GaAt₃ (C2/m, #12) by r²SCAN+D3(BJ) => highest Γ-point phonon frequency of the simulation cell 171.9 cm-1
SrLuCuS₃ (Cmcm, #63) by PET-OMAD-S (machine-learned potential) => highest Γ-point phonon frequency of the simulation cell 293.3 cm-1
Zr4PtAu (P4/mmm) by EAM (force field) (remark: doubtful: it relaxed to a cell whose proportions differ from the given one's by over 8%) => highest Γ-point phonon frequency of the simulation cell 181.6 cm-1
Li₆BiSb (P4/mmm, #123) by PBEsol => highest Γ-point phonon frequency of the simulation cell 384.2 cm-1, enthalpy of mixing ΔH_mix from the Fm3̄m end members Li₃Sb and Li₃Bi 1.474 meV per atom
Na2YBiTe4 (P2/m) by HSE06 => highest Γ-point phonon frequency of the simulation cell 175.2 cm-1
Ti2S4Br3Cl (P1) by r²SCAN+D3(BJ) => highest Γ-point phonon frequency of the simulation cell 595.1 cm-1
Y₂GaSi (Pm, #6) by PET-OMat-S (machine-learned potential) => highest Γ-point phonon frequency of the simulation cell 288.9 cm-1, enthalpy of mixing ΔH_mix from the Cmcm end members YGa and YSi -21.72 meV per atom
Rb3NaCuI5 (Imm2) by HSE06 => highest Γ-point phonon frequency of the simulation cell 199.6 cm-1